PET-MAD-S 1.6 (machine-learned potential) gives a neutral K vacancy in KZnLaH6 in P3m1 (54-atom cell, from the pure elements) a defect formation energy of 1.55 eV.

r2SCAN gives a neutral Ta vacancy defect (site 3 of 3) in TaNbP2 in Cm, No. 8 (36-site supercell, all Δμ = 0 relative to the elemental phases) a defect formation energy of 4.51 eV.